{"formula": "MnZrTe3", "sg": "P21/m", "xc": "r²SCAN+rVV10", "m_e* [m0]": 0.66}
{"formula": "monoclinic Ti₂O(PO₄)₂·H₂O", "sg": "P2₁, #4", "xc": "r²SCAN", "splitting of the top two valence bands [eV]": 0.00}
{"formula": "monoclinic K₂Ni(CO₃)₂·4H₂O", "sg": "P2₁/c, #14", "xc": "r²SCAN+U+rVV10", "hole effective density of states (Nv) at 300 K [cm^-3]": 9.3e+20, "ΔE to next VB (same spin) [eV]": 0.00, "energy offset to the valence-band maximum of the other spin channel [eV]": 0.41}
{"formula": "orthorhombic Ag6 Pd6 Sr1", "sg": "Immm, #71", "xc": "r²SCAN", "perceptual lightness L*": 78, "redness (a*)": 2, "b* (CIELAB color)": 5, "C*_ab": 5}